DFT results

Formula  Space group  Case  Functional  Result
scandium yttrium aluminum oxide (ScYAl2O6)  #164  -  MACE-MPA-0 (machine-learned potential)  bulk elastic modulus 174 GPa
Sc3Sb2Te  #194  +2% uniaxial deformation along [1-100]  r²SCAN  average volume per atom 25.9 Å^3/atom